formula; system; method; result
second transition state in the aqueous oxidation of the Ge-Si bond of Ge(OH)3-SiH3 (a cluster model of SiGe) by H2O2 with HCl; "3 further explicit waters, etchant at 1 mol/L, its parts already together, multistep oxidation; at this point: Si-O forms and 2 H transfers"; B3LYP-D4/C-PCM; "germanium–silicon separation along the bond to the leaving group 4.572 angstrom; imaginary frequency magnitude 495 1/cm"
intermediate 2 for water attack cleaving the Ge–Si bond of Ge(SiH3)(OH)F–SiH3, a cluster model of SiGe, in aqueous solution; "3 further explicit waters, in pure water, associative path; at this point: with the bond broken and a new group on the center"; B3LYP-D4/C-PCM; germanium–silicon separation along the bond to the leaving group 4.153 angstrom
SiGe model cluster Ge(SiH3)(OH)2-SiH3 at the second intermediate of its germanium–silicon bond cleavage by HF in aqueous medium; "6 further explicit waters, etchant at 1 mol/L, associative path; at this point: with the bond broken and a new group on the center"; B3LYP-D4/C-PCM; "germanium–silicon separation along the bond to the leaving group 4.090 angstrom; new-bond length d(Ge–F) 1.798 angstrom; angle of the new bond relative to the bond to the leaving group 147 °"
first intermediate in the aqueous oxidation of the Ge-Si bond of Ge(SiH3)2(OH)-SiH3 (a cluster model of SiGe) by H2O2 with HF; "3 further explicit waters, etchant at 1 mol/L, its parts already together, multistep oxidation; at this point: with the bond whole"; B3LYP-D4/C-PCM; germanium–silicon separation along the bond to the leaving group 2.400 angstrom
first intermediate in the aqueous oxidation of the Ge-Si bond of GeH(OH)2-SiH3 (a cluster model of SiGe) by H2O2 with HCl; "3 further explicit waters, etchant at 1 mol/L, its parts already together, multistep oxidation; at this point: with the bond whole"; B3LYP-D4/C-PCM; germanium–silicon separation along the bond to the leaving group 2.807 angstrom